DFT results

r2SCAN+rVV10 with HSE06 band edges predicts that cubic ZnS(110) on a tetragonal Bi2O2Se(103) substrate has an E_v(film) - E_v(substrate) of -0.555 eV and an E_c(film) - E_c(substrate) of 1.90 eV.
r2SCAN predicts that the interface between Ba and InGaAs2(110) has a specific interfacial energy of -2.57 J/m2.
r2SCAN+rVV10 predicts that tetragonal TeO2(110) with a cubic SrCl2(110) overlayer has a work of separation of 0.406 J/m2, a closest atomic contact across the interface of 2.34 Å and an interface dipole (ID) of 0.625 eV.
r2SCAN+rVV10 predicts that cubic BaSnO3(110) with a cubic KH(110) overlayer, coincidence cell 4 has a work of separation of 0.951 J/m2, a closest atomic contact across the interface of 2.59 Å and an interface dipole (ID) of -0.915 eV.
r2SCAN+rVV10 with HSE06 band edges predicts that a cubic HoTl(111)/monoclinic ZrO2(110) Schottky contact (remark: this method failed a lab check: a barrier's change between two metals on one substrate; 4f levels left out) has an E_c − E_F at the interface of 0.576 eV and an E_F − E_v at the interface of 4.63 eV.
HSE06 + spin-orbit coupling gives the Ge/Si1−xGex (x = 0.46875) heterojunction on a (001) Si0.53125Ge0.46875 substrate an E_c(second layer) - E_c(first layer) of -0.258 eV, an E_v(first layer) - E_v(second layer) of 0.557 eV, a theoretical band gap of the first layer of 0.676 eV and a theoretical band gap of the second layer of 0.975 eV.
r2SCAN+rVV10 with HSE06 band edges predicts that cubic PtAs2(100) on a hexagonal AgCoO2(10-10) substrate has an E_v(film) - E_v(substrate) of 1.12 eV and an E_c(film) - E_c(substrate) of -0.958 eV.
r2SCAN+rVV10 with HSE06 band edges predicts that P63/mmc GaS(0001) on Fm-3m Xe(100) has an E_v(film) - E_v(substrate) of 1.96 eV and an E_c(film) - E_c(substrate) of -2.74 eV.
r2SCAN+rVV10 with HSE06 band edges predicts that CaZrO3(001) (orthorhombic perovskite type) covered by RuAl(110) has an E_c − E_F at the interface of 2.01 eV.
r2SCAN+rVV10 gives cubic Si(100) with an orthorhombic BaCeO3(101) overlayer a closest atomic contact across the interface of 1.66 Å and an interface dipole (ID) of -2.74 eV.
r2SCAN+rVV10 with HSE06 band edges gives a cubic ScAl3(100)/cubic AlSb(100) Schottky contact (remark: this method failed a lab check: a barrier's change between two metals on one substrate) an E_c − E_F at the interface of 1.03 eV and an E_F − E_v at the interface of 0.519 eV.
r2SCAN+rVV10 gives a CaFI/WS2 van der Waals heterostructure an interlayer adhesion energy of 12.9 meV Å⁻², an interfacial distance of 3.66 Å and an interfacial dipole shift of -0.0775 eV.
r2SCAN+rVV10 predicts that tetragonal BaTiO3(100) with a monoclinic Pt3Si(11-1) overlayer, coincidence cell 2 has a closest atomic contact across the interface of 1.69 Å and an interface dipole (ID) of 0.847 eV.
r2SCAN+rVV10 with HSE06 band edges gives a MgI2/WSSe van der Waals heterostructure an E_c(top layer) - E_c(bottom layer) of 0.801 eV.
r2SCAN+rVV10 with HSE06 band edges predicts that Pm-3m NbIr3(111) on P3121 AlPO4(0001) (remark: this method failed a lab check: a barrier's change between two metals on one substrate) has an E_c − E_F at the interface of 2.82 eV and an E_F − E_v at the interface of 5.02 eV.
r2SCAN+rVV10 with HSE06 band edges predicts that an AlOCl/PdS2 van der Waals heterostructure has an E_c(top layer) - E_c(bottom layer) of 2.58 eV.
r2SCAN+rVV10 with HSE06 band edges predicts that monolayer ZrS3 on Pd(100) (remark: the sheet didn't stay whole; this method failed a lab check: a barrier's change between two contacts, against spectra) has an E_c − E_F at the interface of 0.521 eV and an E_F − E_v at the interface of 1.50 eV.
HSE06 + spin-orbit coupling gives Si0.96875Ge0.03125/Si0.78125Ge0.21875 on Si(001) an E_c(second layer) - E_c(first layer) of 0.0564 eV, an E_v(first layer) - E_v(second layer) of -0.198 eV, a theoretical band gap of the first layer of 1.10 eV and a theoretical band gap of the second layer of 0.956 eV.
r2SCAN predicts that NiUAs2(100) surface (P4/nmm, #129) has a surface energy γ of 1.24 J/m2.
r2SCAN+rVV10 predicts that orthorhombic InGaN2(010) [wurtzite (10-10)] with an orthorhombic Pd2B(101) overlayer (remark: this method failed a lab check: work of separation) has a work of separation of 2.41 J/m2.
r2SCAN+rVV10 with HSE06 band edges predicts that trigonal Ge2As2Te5(0001) on a tetragonal BaS3(101) substrate, coincidence cell 2 has an E_v(film) - E_v(substrate) of 0.711 eV and an E_c(film) - E_c(substrate) of -1.29 eV.
dielectric-dependent PBE0 gives the P0.8La0.2O2.3/GaN insulator-semiconductor interface (remark: a learned potential made the glass) a theoretical dielectric film band gap (E_g) of 9.03 eV.
r2SCAN+rVV10 with HSE06 band edges predicts that an InOCl/Cu2WS4 van der Waals heterostructure has an E_c(top layer) - E_c(bottom layer) of -0.582 eV.
r2SCAN predicts that Ba6Ga2O8(O2) (I4/m) has a density of 5.80 g/cc, an energy above the convex hull of competing phases of 28 meV atom⁻¹ and an E_coh of 5.12 eV per atom.
r2SCAN+rVV10 predicts that Ni3Te2 (P21/m, #11) has a density of 8.44 g/cc, an energy above the convex hull of competing phases of 9 meV atom⁻¹, an E_coh of 4.11 eV per atom and a density of states at the Fermi level of 0.77 per eV per atom.
r2SCAN+rVV10 with HSE06 band edges predicts that a BiOCl/MoSeS van der Waals heterostructure (remark: this method failed a lab check: barrier for holes) has an E_v(bottom layer) - E_v(top layer) of 1.87 eV.
r2SCAN+rVV10 predicts that cubic Cu(110) with a cubic LaMg3(110) overlayer, coincidence cell 3 has a work of separation of 2.54 J/m2, a closest atomic contact across the interface of 2.48 Å and a Φ(film) − Φ(substrate) of -0.949 eV.
r2SCAN+rVV10 gives cubic Cs(110) with a rhombohedral PdCoO2(01-12) overlayer a work of separation of 1.09 J/m2, a closest atomic contact across the interface of 2.75 Å and a Φ(film) − Φ(substrate) of 2.84 eV.
r2SCAN with HSE06 band edges predicts that the interface between Ni2Si and InAs(001) (remark: this method failed a lab check: a barrier's change between two contacts on one III–V crystal; this method failed a lab check: a barrier's change between two nitrides or other such compounds on Si or Ge) has an E_c − E_F at the interface of -0.309 eV and an E_F − E_v at the interface of 0.558 eV.
r2SCAN+rVV10 with HSE06 band edges predicts that MgCl2 on ZrNBr has an E_c(top layer) - E_c(bottom layer) of 2.66 eV.
r2SCAN+rVV10 predicts that tetragonal InGaAs2(100) [zincblende (110)] with a cubic Ir3Ge7(110) overlayer has a closest atomic contact across the interface of 2.45 Å and an interface dipole (ID) of 0.0692 eV.
r2SCAN+rVV10 gives tetragonal InGaSb2(100) [zincblende (110)] with a cubic La2O3(110) overlayer a work of separation of 0.524 J/m2, a closest atomic contact across the interface of 2.09 Å and an interface dipole (ID) of -1.53 eV.